Computed values

Sb_4 on H-terminated Si(100)-(2×1), one H per dimer atom, lowest total energy among the structures sampled, no cluster-surface reaction by r2SCAN+rVV10 (remark: this method missed its lab check; a much lower form may have been missed; the flat form isn't level) → binding energy per atom against free atoms (positive if bound) 2.37 eV